At the r²SCAN level, a Zn atom (bonded to 4 O and 1 H; to 4 O without the defect; 1.89 Å from the defect) at interstitial H (charge -1; as H on metal; nearest metals Ga at 1.6 Å, Zn at 1.9 Å, Zn at 3.1 Å, In at 3.2 Å and In at 3.3 Å) in amorphous multicomponent oxide with In, Ga and Zn cations in a mole ratio of 2:1:3 (remark: not checked against measurements; a learned potential made the glass; usually not the lowest form at this charge; includes a lasting rearrangement of the glass; without the cell's charged background, about 0.2 eV higher per unit of positive charge; with the core hole its sign may differ) shows a Zn 1s BE shift (initial state only) vs. mean Zn BE of the defect-free film of 0.35 eV and a Zn 1s binding energy shift in the initial-state approximation, relative to the same atom without the defect of 0.55 eV. At the r²SCAN level, a Zn atom (bonded to 4 O; 3.64 Å from the defect) at interstitial H (charge -1; as H on metal; nearest metals Zn at 1.6 Å, Zn at 1.7 Å, Ga at 2.8 Å, Ga at 3.3 Å and Zn at 3.4 Å) in amorphous Ga-Zn-O with Ga:Zn = 1:1 (remark: not checked against measurements; a learned potential made the glass; usually not the lowest form at this charge; includes a lasting rearrangement of the glass; without the cell's charged background, about 0.2 eV higher per unit of positive charge; with the core hole its sign may differ) shows a Zn 1s BE shift (initial state only) vs. mean Zn BE of the defect-free film of -0.15 eV and a Zn 1s binding energy shift in the initial-state approximation, relative to the same atom without the defect of 0.17 eV. According to r²SCAN, a Zn atom (bonded to 3 O; 3.49 Å from the defect) at an O vacancy holding one H (charge +1; as H on metal; the missing O was bonded to 4 Zn; nearest metals Zn at 1.8 Å, Zn at 1.9 Å, Zn at 2.6 Å, Zn at 2.7 Å and Zn at 3.1 Å) in amorphous Ga-Zn oxide (Ga:Zn = 1:5) (remark: not checked against measurements; a learned potential made the glass; without the cell's charged background, about 0.2 eV higher per unit of positive charge; with the core hole its sign may differ) has a Zn 1s BE shift (initial state only) vs. mean Zn BE of the defect-free film of 0.65 eV and a Zn 1s binding energy shift in the initial-state approximation, relative to the same atom without the defect of -0.16 eV. At the r²SCAN level, a Zn atom (bonded to 4 O; 3.92 Å from the defect) at an O vacancy with one H 4.0 Å away (charge -1; as H on metal; the missing O was bonded to 1 Ga and 2 Zn; the metals nearest to the vacant site are Zn at 1.4 Å, Zn at 1.7 Å, Ga at 2.1 Å, Ga at 3.1 Å and Zn at 3.2 Å) in amorphous Ga-Zn-O with Ga:Zn = 1:2 (remark: not checked against measurements; a learned potential made the glass; metals trap two of the electrons, and in HSE06 such forms are almost never as stable as charge +1; without the cell's charged background, about 0.2 eV higher per unit of positive charge; with the core hole its sign may differ) shows a Zn 1s BE shift (initial state only) vs. mean Zn BE of the defect-free film of -0.26 eV and a Zn 1s binding energy shift in the initial-state approximation, relative to the same atom without the defect of -0.10 eV. According to r²SCAN, a Zn atom (bonded to 4 O; 3.06 Å from the defect) at an O vacancy (charge +2; the missing O was bonded to 2 In and 2 Zn; nearest metals In at 2.4 Å, Zn at 2.5 Å, Zn at 2.7 Å, In at 2.8 Å and Zn at 2.9 Å) in amorphous In-Zn-O with In:Zn = 1:2 (remark: not checked against measurements; a learned potential made the glass; includes a lasting rearrangement of the glass; without the cell's charged background, about 0.2 eV higher per unit of positive charge; with the core hole its sign may differ) has a Zn 1s BE shift (initial state only) vs. mean Zn BE of the defect-free film of 0.00 eV and a Zn 1s binding energy shift in the initial-state approximation, relative to the same atom without the defect of -0.01 eV. At the r²SCAN level, a Zn atom (bonded to 4 O; 2.40 Å from the defect) at interstitial H (charge +1; as a hydroxyl; nearest metals Zn at 2.4 Å, In at 2.6 Å, In at 2.7 Å, In at 2.8 Å and In at 3.4 Å) in amorphous multicomponent oxide with In, Ga and Zn cations in a mole ratio of 3:1:1 (remark: not checked against measurements; a learned potential made the glass; without the cell's charged background, about 0.2 eV higher per unit of positive charge; with the core hole its sign may differ) shows a Zn 1s BE shift (initial state only) vs. mean Zn BE of the defect-free film of -0.09 eV and a Zn 1s binding energy shift in the initial-state approximation, relative to the same atom without the defect of 0.39 eV.